Compound; System; Functional; Remark; Result
GB diffusion of S in the Σ5 (210)[001] symmetric tilt GB of fcc Cu; -; r²SCAN; this method missed its lab check; "activation energy including any defect formation (along [001]) 0.82 eV; activation energy including any defect formation (along [1-20]) 1.26 eV; activation energy in the easiest direction minus the bulk's -0.65 eV; activation energy in the easiest direction minus the bulk's, plus the segregation energy -1.81 eV"
grain boundary diffusion of Cr along the Σ7 (321)[-111] symmetric tilt boundary in fcc Au; -; r²SCAN; this method missed its lab check; activation energy including any defect formation (along [-111]) 0.83 eV
Ag self-diffusion along the Σ5 (210)[001] symmetric tilt boundary in fcc Ag; -; PBEsol; "the same calculation in r2SCAN missed its lab check; may depend on the cell's width"; "activation energy including any defect formation (along [1-20]) 0.66 eV; activation energy in the easiest direction minus the bulk's -1.08 eV"
Mo self-diffusion along the Σ3 (111)[1-10] symmetric tilt grain boundary in bcc Mo; -; r²SCAN; this method missed its lab check; "activation energy including any defect formation (along [1-10]) 1.73 eV; activation energy including any defect formation (along [11-2]) 1.76 eV; activation energy in the easiest direction minus the bulk's -2.69 eV"
Al self-diffusion in bulk fcc Al; -; r²SCAN; this method missed its lab check; activation energy including any defect formation 1.52 eV
H diffusion along the symmetric tilt grain boundary of hcp Ru with boundary plane (11-22) and tilt axis [1-100]; -; r²SCAN; this method missed its lab check; "activation energy including any defect formation (along [1-100]) 0.62 eV; activation energy including any defect formation (along [11-2-3]) 0.45 eV; activation energy in the easiest direction minus the bulk's -0.07 eV; activation energy in the easiest direction minus the bulk's, plus the segregation energy -0.17 eV"
Mo self-diffusion along the coincidence interface of Mo(110) with TiN(001); matched at 12:10 surface cells, rotated by 26.2°, TiN strained by -1.9% and -4.1%; r²SCAN; "this method missed its lab check; an idealized interface"; "activation energy including any defect formation (along [-111]) 2.47 eV; activation energy including any defect formation (along [1-12]) 2.47 eV; activation energy in the easiest direction minus the bulk's -1.95 eV"
F migration along a Σ3 [1-10](112) symmetric tilt boundary of bcc-W; -; r²SCAN; this method missed its lab check; "activation energy including any defect formation (along [1-10]) 1.28 eV; activation energy including any defect formation (along [11-1]) 1.17 eV; activation energy in the easiest direction minus the bulk's 0.22 eV; activation energy in the easiest direction minus the bulk's, plus the segregation energy -0.93 eV"